Simulation summary

Compound, Space group, Case, Functional, Remark, Result
4H-SiC, P63mc, "B on C's site next to Cl on C's site, 4H polytype, charge +1, spin 1/2, on the hexagonal site of C and the quasi-cubic site of C, about Cs symmetry, nucleus: C with 4 Si at 1.88 Å, 4.36 Å from the atom with the most spin", hybrid DFT (HSE06), -, isotropic ¹³C hyperfine coupling constant 19.9 MHz; b(¹³C) (where A∥ = a + 2b) 1.73 MHz; ∫(ρ↑ − ρ↓) dV over the atom's Voronoi cell 0.018 electrons; s-projected spin magnetization within the atom's PAW sphere 0.003 electrons; N_p↑ − N_p↓ in the atom's PAW sphere 0.009 electrons
C, Fd-3m, "Tc on C's site, charge 0, spin 1/2, about D2d symmetry, nucleus: C with 4 C at 1.53 to 1.55 Å, 4.38 Å from the atom with the most spin, mean of 4 alike", r2SCAN on HSE06 geometries, in a test radical the isotropic part was over 25% off the all-electron value, isotropic ¹³C hyperfine coupling constant 1.16 MHz; b(¹³C) (where A∥ = a + 2b) 0.23 MHz